DFT results

HISS predicts that an N(Si)2 dangling-bond defect near the Si(001)/Si2N2O interface (0.9 Å into the amorphous Si2N2O from interface 1, total charge +1, reaction: N-H → bare N + H in a nearby bond) (remark: one path at one site in one model; an end point may not be fully relaxed; not checked against measurements) has an energy of the transition state relative to the neutral passivated site alone and a hole at the valence-band edge of Si of 2.64 eV.